- Ge1 O4 Si1 [No. 65], under +3.38% shear between [001] and [100]: GW (G₀W₀@PBE) calculated smallest direct gap 5.553 eV